Simulation summary

- PbSi3 (space group P3m1): PET-MAD-S 1.6 (machine-learned potential) cell volume per atom 24.9 A^3/atom